Calculated properties

compound	symmetry	system	theory	remark	result
quartz (SiO₂)	No. 154	Zr–Li complex (Zr_Si–Liᵢ), charge +1, atom: O with 1 Si at 1.63 Å, 1 Li at 1.97 Å and 1 Zr at 1.99 Å, 2.0 Å from the defect	r²SCAN	-	Bader charge of O (ground state) -1.48 e; change in the Bader charge of O (from the perfect crystal) 0.14 e
ZnGaInO₄	No. 10	Hf–vacancy complex (HfIn–VIn), Ga and Zn ordered in rows, charge -2, on the In site with 6 O at 2.15 to 2.21 Å and the In site with 6 O at 2.17 to 2.23 Å	r²SCAN	-	Bader charge of O (one atom 1.5 Å from the defect's centre) -1.27 e; Bader charge of O (one atom 1.6 Å from the defect's centre) -1.30 e; Bader charge of O (one atom 2.7 Å from the defect's centre) -1.32 e; Bader charge of O (one atom 2.8 Å from the defect's centre) -1.33 e; Bader charge of In (mean over 2 atoms 2.8 Å from the defect's centre) 1.94 e; Bader charge of O (one atom 2.9 Å from the defect's centre) -1.28 e
hydroxylated α-Al₂O₃(0001) termination with 15.3 μ-OH/nm²	-	surface O atom (bonded to 2 Al, and to Al of the adsorbate; accepting an H bond from O; 0.1 Å below the adsorbate-free surface's top heavy atom) beside the adsorbed product of the step O-AlMe(OiPr)* + H2O → O-Al(OH)(OiPr)* + CH4 (earlier: AlMe2(OiPr) monomer binds at O-H and loses Me as CH4), coverage 0.73 per nm²	r²SCAN on r²SCAN+rVV10 geometries	the product may have lower forms	Bader charge of O (ground state) -1.64 e; Bader charge of O (with the core hole, counting its charge) -0.93 e
monoclinic HfO₂	-	Ta substitutional on Hf (TaHf), charge +1	r²SCAN	-	Bader charge of O (one atom 1.9 Å from the defect's centre) -1.25 e; Bader charge of O (one atom 2.0 Å from the defect's centre) -1.25 e; Bader charge of O (mean over 3 atoms 2.1 Å from the defect's centre) -1.30 e; Bader charge of O (mean over 2 atoms 2.2 Å from the defect's centre) -1.33 e; Bader charge of Hf (one atom 3.3 Å from the defect's centre) 2.65 e; Bader charge of Hf (mean over 3 atoms 3.4 Å from the defect's centre) 2.65 e
monoclinic ZrO₂	No. 14	F–Ge complex (FO–GeZr), charge -1, on the O site with 3 Zr at 2.05 to 2.16 Å	r²SCAN	-	Bader charge of O (one atom 3.6 Å from the defect's centre, the lower in value of 2 sorts there) -1.37 e; Bader charge of O (mean over 2 atoms 3.6 Å from the defect's centre, the higher in value of 2 sorts there) -1.31 e; Bader charge of O (one atom 3.8 Å from the defect's centre) -1.36 e; Bader charge of O (mean over 2 atoms 5.0 Å from the defect's centre) -1.30 e